DFT results

Compound	System	Theory	Remark	Result
OH-terminated α-cristobalite SiO2(101) with 4.9 single Si-OH groups per nm²	band of the C-H stretch of CH bonded to two C and Hf (5 modes per cell) at the reacting site before the step O-Hf(C5H5)(NMe2)(OH)* + H2O → O-Hf(C5H5)(OH)2* + HNMe2 (earlier: HfCp(NMe2)3 binds at O-H and loses NMe2 as HNMe2, then H2O replaces the grafted group's NMe2 with OH, releasing HNMe2), cell area 1.6 nm²	r²SCAN+rVV10	such values missed their lab check in r2SCAN+rVV10	mean harmonic wavenumber weighted by IR intensity 3221 cm-1; Morse-estimated fundamental ν01 3096 cm-1; vibrational wavenumber in the harmonic approximation with hydrogen exchanged for deuterium 2391 cm-1
amorphous Ga-Zn-O with Ga:Zn = 2:1	Ga atom (bonded to 4 O; 3.43 Å from the defect) at an O vacancy (charge 0; the missing O was bonded to 3 Ga; nearest metals Ga at 1.4 Å, Ga at 1.5 Å, Ga at 2.8 Å, Ga at 3.4 Å and Ga at 3.6 Å)	DFT (r2SCAN)	such values missed their lab check; a learned potential made the glass; includes a lasting rearrangement of the glass	⁷¹Ga NMR quadrupolar coupling parameter C_Q -20.4 MHz; quadrupolar asymmetry parameter ηQ 0.28
InGaZnO4 in the amorphous state	In atom (bonded to 5 O; 3.54 Å from the defect) at an O vacancy (charge +2; the missing O was bonded to 1 In, 1 Ga and 2 Zn; nearest metals Zn at 1.9 Å, Ga at 2.0 Å, Zn at 2.4 Å, In at 2.5 Å and Ga at 3.2 Å)	DFT (r2SCAN)	not checked against measurements; a learned potential made the glass; without the cell's charged background, about 0.2 eV higher per unit of positive charge; with the core hole its sign may differ	initial-state ΔBE(In 1s) vs. the In mean in the defect-free film 0.19 eV; In 1s BE shift (initial state only, same atom, defective minus pristine) 0.08 eV
*CH3OH → *CH3O + *H on C2H5*-precovered Ru(10-15), 5.9 C2H5* nm⁻²	surface cell area 1.35 nm²	RPBE//rev-vdW-DF2	not checked against measurements; the layer rearranges into a higher form than its reference, and a lower one may exist; the layer rearranges into a lower form than its reference; the layer has a lower arrangement that the search missed; the search may have missed a lower arrangement of the layer	reaction energy E_rxn, non-interacting separate adsorbates -0.11 eV